Calculated properties

formula	theory	remark	shortest Al-Ni distance (adsorbate Al, surface Ni) [Å]	minimum Al(ads)-Al(surf) bond distance [Å]	shortest C-Ni distance (adsorbate C, surface Ni) [Å]	max. Al-C bond length (adsorbate) [Å]	r_max(C–C), adsorbate-internal bonds [Å]
Al(CH3CH(CH2)CH3)2(CH2CHCH2) adsorbed on Al/Ni-terminated NiAl(110)	rev-vdW-DF2	some starts fell apart, so it may be short-lived	2.46	2.93	2.07	2.52	1.54